freestanding (110)-oriented ZrO2 thin film 6 cation layers thick, cut from the ferroelectric orthorhombic Pca2_1 phase, polar axis c, bare
functional: r²SCAN+rVV10
remark: not checked against measurements
specific surface energy (mean of both faces): 1.87 J/m^2
energy measured from that of the bulk P21/c monoclinic structure: 756.9 meV per cation
parent-crystal ΔE vs. bulk monoclinic (P21/c): 34.8 meV per cation
size of the vacuum-level shift from one face to the other: 0.00 eV